According to binary-encounter-Bethe (BEB) theory on Hartree-Fock orbitals with an ωB97M-V threshold, gaseous nOctSH (name: 1-octanethiol) has a maximum total electron-impact ionization cross section of 24.7 Å².
According to binary-encounter-Bethe (BEB) theory on Hartree-Fock orbitals with an ωB97M-V threshold, gaseous GeCl3(OSiMe3) (name: trichloro(trimethylsiloxy)germane) (remark: not checked against measurements) has a maximum total electron-impact ionization cross section of 24.0 Å² and an electron energy E_max at peak ionization cross section of 74 eV.